{"compound": "Hf₀.₅Zr₀.₅O₂:Lu (6.25 cat%) in the monoclinic P21/c phase with compensating V_O on 1.56% of sites", "system": "zero pressure, one Hf₁₅Zr₁₅Lu₂O₆₃ SQS", "method": "GGA-PBEsol", "remark": "not checked against measurements", "mean optical permittivity": 5.05}
{"compound": "HfO₂ in the tetragonal P42/nmc structure with In replacing 6.25% of the cations, charge-balanced by vacancies on 1.56% of the O sites", "system": "coherent with the (111) plane of the polar phase at +2% biaxial strain, in its own most stable orientation, one SQS supercell (Hf₃₀In₂O₆₃)", "method": "GGA-PBEsol", "remark": "not checked against measurements; the tetragonal cell is distorted, and is tetragonal only on average", "mean optical permittivity": 5.06}
{"compound": "monoclinic P21/c phase of ZrO₂ with 3.12% of the O atoms removed for charge compensation and 12.5% of the cations replaced by La, layer by layer, in adjacent cation planes normal to the b axis of the ferroelectric phase", "system": "supercell of Zr₂₈La₄O₆₂, σij = 0 for all components", "method": "GGA-PBEsol", "remark": "not checked against measurements", "mean optical permittivity": 5.22}
{"compound": "polar Pca2₁ phase of ZrO₂ with 3.12 cat.% Ga and 3.12 cat.% Ta", "system": "zero pressure, one Zr₃₀GaTaO₆₄ SQS", "method": "DFT-LDA", "remark": "not checked against measurements", "mean optical permittivity": 5.51}
{"compound": "monoclinic Hf₀.₅Zr₀.₅O₂ of space group P21/c doped with La (6.25% of cation sites) and Al (6.25% of cation sites), compensated by vacancies on 3.12% of O sites", "system": "zero pressure, one Hf₁₄Zr₁₄La₂Al₂O₆₂ SQS", "method": "HSE06 hybrid DFT", "remark": "not checked against measurements", "mean optical permittivity": 4.27}
{"compound": "monoclinic Hf₀.₅Zr₀.₅O₂ of space group P21/c doped with Y (3.12% of cation sites) and Gd (3.12% of cation sites), compensated by vacancies on 1.56% of O sites", "system": "zero pressure, one Hf₁₅Zr₁₅YGdO₆₃ SQS", "method": "HSE06 hybrid DFT", "remark": "not checked against measurements", "mean optical permittivity": 4.32}
{"compound": "tetragonal (P42/nmc) HfO₂ co-doped with Al on 12.5% and Ti on 6.25% of the cation sites, with compensating vacancies on 3.12% of the O sites", "system": "zero pressure, one Hf₂₆Al₄Ti₂O₆₂ SQS", "method": "r2SCAN meta-GGA", "remark": "not checked against measurements; the tetragonal cell is distorted, and is tetragonal only on average", "mean optical permittivity": 4.56}
{"compound": "polar orthorhombic (Pca21) ZrO2 with Al on 3.12% of the cation sites and Ta on 3.12% of the cation sites", "system": "stress-free, one quasi-random Zr30AlTaO64 cell", "method": "HSE06 hybrid DFT", "remark": "not checked against measurements", "mean optical permittivity": 4.66}